According to r²SCAN, Sr2GaZrS5 (space group Cmc2_1, No. 36) has a states at the Fermi level of 0.22 per eV per atom.

At the GW (G₀W₀@r2SCAN) level, LiCaAs (space group Pnma) shows a theoretical band gap of 2.40 eV.

According to r²SCAN, NaBaIr (space group R-3m, No. 166) has a mean Bader basin volume (Na) of 54.1 Å³, a mean Bader basin volume (Ba) of 38.7 Å³ and a mean Bader basin volume (Ir) of 26.7 Å³.

According to r²SCAN, CaMg2Zn6 (space group Immm, No. 71) has a states at the Fermi level of 0.33 per eV per atom.